We ran DFT (PBEsol) on SnPb2MgSe2S2 (space group P2/m) and found that its formation energy is -0.67 eV/atom. When NbCu2 (space group Immm) is calculated with PET-OMat-S (machine-learned potential) (remark: doubtful: it relaxed to a cell whose proportions differ from the given one's by over 8%), the formation energy is 0.12 eV/atom.